Q: What does PBEsol+DMFT at 600 K, paramagnetic give for Li₇Nb₁₂O₂₄ (#2)?
A: The m*/m_band (DMFT) is 1.15, the Sommerfeld coefficient γ per formula unit from DMFT is 38.7 mJ/(mol K²), the instantaneous local moment from dynamical mean-field theory is 1.52 μ_B, the DMFT local moment m_loc on long timescales is 0.16 μ_B and the energy gap from paramagnetic DMFT is 0.0 eV.